Simulation summary

DFT (r2SCAN) gives the half-Heusler CoNbSb(210) surface [F-43m] a surface energy of 1.34 J/m².